Computed values

O$_{i}$ in beta-gallium sesquioxide (Cs geometry, charge q = -2) was studied in r2SCAN meta-GGA, where its mean distance from O to 3 Ga neighbours (for the defect's O, 80-site cell, one k-point) equals 2.033 Å and its net spin moment equals 0 μB.